Within r2SCAN, Sr2CdP2 (Cmc21) is found to have an electronic permittivity by r2SCAN of 8.02.

Within r2SCAN, Zn₂HfO₄ (P4₁22) is found to have an electronic permittivity by r2SCAN of 4.12.